First-principles data

Crystal  Space group  System  Functional  Remark  Result
As1 Bi2 Zr3  No. 63  -  LDA  -  calculated energy band gap 0.0 eV
Fe2TeS6  P42/mnm  at 20 GPa  rSCAN  -  calculated energy band gap 0.0 eV
C₁₀H₁₀AuN₂Se₈  No. 2  -  B3PW91  -  calculated direct band gap 0.618 eV
As2 C2 F12 N2 Te4  No. 14  under an applied pressure of 0.5 GPa  HSE06+D3  -  mean atomic volume 19 Å³ per atom
Co1 Cu1 P1  No. 216  in the CoCuAs lattice  optPBE-vdW  doubtful  Voigt–Reuss–Hill shear modulus 36.69 GPa; Hill Young's modulus E_H 92.90 GPa; elastic stiffness coefficient c11 108.0 GPa; elastic stiffness coefficient c12 45.29 GPa; elastic stiffness coefficient c44 40.72 GPa; Poisson's ratio ν_H in the Hill approximation 0.266
MnCoPd2Pt8  I4mm  -  MACE-MPA-0 (machine-learned potential)  -  mean atomic volume 15 Å³ per atom
Bi1 F6 Tl1  No. 225  uniaxially strained by +2.4% along [001]  HSE06  -  electron effective mass 0.42 m0
WMoS4  P-6m2  P-6m2 order with 50% unlike pairs  optB88-vdW  doubtful: it includes the strain energy of another functional's geometry  relative energy taking the P6̄m2 atomic ordering with 0% unlike-species pairs as zero -1.788 meV per atom
Sc5 Se4 Sn1  No. 87  -  TPSS  doubtful: it includes the strain energy of another functional's geometry  formation enthalpy -1.5 eV per atom
Nb3 Pt2  No. 139  -  PBEsol  -  calculated energy band gap 0.0 eV
ordered Ge₀.₅Si₃.₅C  No. 44  under an applied pressure of 1.5 GPa  PBEsol  -  mean atomic volume 15 Å³ per atom
Zn2Ta3O8  C2/m  -  LDA  -  mean atomic volume 12 Å³ per atom
MoIrCo5Al  Amm2  -1% biaxial strain in the (100) plane  PBEsol  doubtful: the average over energy may be far from the value at the Fermi level itself, and can even change the other way  N(E) within ~0.2 eV of E_F 1.191 states/eV per atom
C₆H₈B₂O₄  No. 2  ε_biax = +2.4% in the (010) plane  rVV10  -  electron effective mass 1.53 m0
O5 P1 V1  No. 129  initialized in the P4/n phase  HSE06  doubtful: it relaxed to a cell whose proportions differ from the given one's by over 8%  Θ_D (elastic) 431.8 K
ordered Sn₀.₂₅Si₀.₇₅Se₂  No. 5  -  PBEsol  -  formation enthalpy -0.4 eV per atom